Simulation summary

Ba3Zr/ZrO2 interface
functional: r2SCAN
remark: a learned potential made the glass; this method failed a lab check: effective work function on HfO₂
effective work function of the metal on the dielectric: 3.53 eV